Calculated properties

r2SCAN+rVV10 gives the sodium lanthanum telluride NaLaTe2 (#166) a magnetization M of 0.00 μB/atom.

r2SCAN meta-GGA predicts that Ga2Al4CrV4SiO24 (#1) has a magnetization M of 0.00 μB/atom.

r2SCAN+rVV10 gives the cesium silver uranium selenide CsAgUSe3 (#63) (remark: the magnetic order is undecided) a magnetization M of 0.33 μB/atom.

r2SCAN meta-GGA gives Ni4As3P2 (#187) a magnetization M of 0.00 μB/atom.

r2SCAN meta-GGA predicts that the lithium carbide LiC6 (#191) has a magnetization M of 0.00 μB/atom.

r2SCAN+D4 predicts that the thorium hafnium selenide ThHf2Se6 (#162) has a magnetization M of 0.00 μB/atom.

r2SCAN meta-GGA predicts that Tb2SeS (#160) (remark: 4f moments left out) has a magnetization M of 0.00 μB/atom.

BEEF-vdW gives the cobalt nickel beryllium silicide CoNiBeSi (#216) (remark: the magnetic order is undecided) a magnetization M of 0.21 μB/atom.